Q: What does DFT-LDA give for CaB$_4$ (calcium tetraboride) (P4/mbm)?
A: The formation energy is -0.43 eV per atom.

Q: What does DFT (r2SCAN) give for ZnBeGe$_2$N$_4$ (Pc)?
A: The volumetric mass density is 5.55 g cm⁻³, the E$_{compound}$ − E$_{competing}$ phases is 22 meV per atom and the E$_{coh}$ per atom is 4.53 eV per atom.

Task: estimate the DFT (r2SCAN) result for Ruddlesden-Popper Ca$_4$Ti$_3$O$_{10}$.
Answer: bulk modulus K 166 GPa

Q: What does HSE06+D3 give for LiCuGa$_2$Te$_4$ (I-4)?
A: The formation energy is -0.52 eV per atom.

Task: estimate the DFT (r2SCAN) result for the (100) surface of Sc$_5$Si$_4$ (Cmce).
Answer: work function 4.90 eV

Task: estimate the DFT (r2SCAN) result for Ti3V3N (Fd-3m).
Answer: net magnetic moment μ 0.00 μ_B/atom

Q: What does DFT (PBEsol) give for the (111) surface of TbNiGe$_2$ (Cmcm) (without spin polarization)?
A: The work function is 4.22 eV.

Task: estimate the DFT (PBEsol) result for the (001) surface of ZrSiS (zirconium silicon sulfide) (P4/nmm).
Answer: work function 4.69 eV